Computed values

GeO2 with a rutile-type crystal structure, stress-free, space group P42/mnm, the ideal rutile cell's axes a ≤ b by PBEsol -> lattice parameter a 4.427 Å, b 4.427 Å, lattice constant c 2.883 Å, volume per formula unit 28.25 Å3